Simulation summary

Hf on Al's site next to Zr on Al's site in alpha-Al2O3 (R-3c) (charge -1, spin 1/2, about C1 symmetry, nucleus: Al with 6 O at 1.82 to 1.99 Å, 3.5 Å from the atom with the most spin) was studied in PBEsol on HSE06 geometries, where its ²⁷Al quadrupolar coupling constant equals -3.92 MHz and its spin-up minus spin-down electron count in the atom's Voronoi cell equals 0.007 electrons.
Within RPBE on rescaled rev-vdW-DF2 geometries, subsurface interstitial N under the ferromagnetic Ni(111) surface (the most weakly bound atom of an adsorbed layer of 4.2 N atoms/nm² (2 per cell), with the others left on the surface, most stable site 2.15 to 4.3 Å deep) (remark: the same calculation in rev-vdW-DF2 missed its lab check on pure metals) is found to have a relative energy vs. surface N of 0.91 eV.
An N atom (in C4H12N2Sn; bonded to 2 C and Sn; one of 2 alike) of the adsorbed product of the step O-H* + O-Sn(NMe2)3* → (O)2Sn(NMe2)2* + HNMe2 (earlier: Sn(NMe2)4 binds at O-H and loses NMe2 as HNMe2) on a-InGaZnO4 functionalized with OH at 6.9 groups/nm² (coverage 0.86 per nm²) was studied in r2SCAN ΔSCF on r2SCAN+rVV10 geometries (remark: its lab check passed, but had no case like this; one small patch, and a learned potential made the glass; the surface is metastable, as it has a lower form; the product may have lower forms), where its E_B(N 1s) (adsorbate-free surface E_vac = 0, calibrated to one experimental line) equals 402.38 eV.
Within HSE06+rVV10 on r2SCAN+rVV10 geometries, one Hf atom on free-standing monolayer 1H-WSe2 with O in place of one Se of the upper face (remark: not checked against measurements; the top is a crossing of two electronic states; a trap on the path costs more to leave; from below, a trap on the path costs more to leave; the highest hop lies on one face, not in the crossing) is found to have an activation energy for passing through the sheet from above, starting from the landing site of 2.50 eV and a bottom-to-top penetration barrier (E_b) from the as-landed adsorbed state of 0.28 eV.